Calculated properties

formula & theory & result \\
\hline
GeH₂Cl₂ + H₂ → GeH₃Cl + HCl (gas-phase protonolysis) & ωB97X-D3(BJ) & bond length r(Ge–Cl) (reactant 1, reacting bond) 2.14 Å; first-reactant Mayer bond order for the Ge–Cl bond that undergoes reaction 1.05; q_Hirshfeld(Ge) in the first reactant 0.38 e; bond length r(H–H) for the reacting bond of reactant 2 0.76 Å; Mayer bond order of the reacting H–H bond in the second reactant 1.00 \\
GeCl(NH₂)₃ + NH₃ → Ge(NH₂)₄ + HCl (gas-phase protonolysis) & ωB97X-D3(BJ) & bond length r(Ge–Cl) (reactant 1, reacting bond) 2.18 Å; first-reactant Mayer bond order for the Ge–Cl bond that undergoes reaction 1.01; q_Hirshfeld(Ge) in the first reactant 0.52 e; r(H-N) for the reacting bond of reactant 2 1.01 Å; MBO(H–N) for the reacting bond in the second reactant 1.00 \\